YPd₅Sn₂ in Immm was studied in r2SCAN meta-GGA, where its states at Fermi level with spin-orbit coupling equals 0.40 per eV per atom. Within r2SCAN meta-GGA, full-Heusler Pd₂MnSb is found to have a states at Fermi level with spin-orbit coupling of 0.33 per eV per atom.